formula; symmetry; system; functional; density of states within about 0.2 eV of the Fermi energy [states/eV per atom]; strain energy E_s [meV atom⁻¹]; shear stress τ [GPa]
TiCoSi (titanium cobalt silicide); P-62m, No. 189; [11-20]–[0001] shear strain: +1.5%; r2SCAN; 0.656; 1.253; 2.091